According to MACE-MPA-0 (machine-learned potential), La4Zr2SiO12 (R-3) (remark: doubtful: the cell and its end members may not have kept one structure) has an excess enthalpy over a mechanical mixture of R-3 La4Zr3O12 and R-3 La4Si3O12 of 17.90 meV/atom.